DFT results

[r2SCAN, against HSE06's band edges] RhVO4 (space group Cmcm), Ge on V's site: defect's acceptor level, above the valence-band top = 0.16 eV, defect's deepest level, from the nearer band edge = 0.16 eV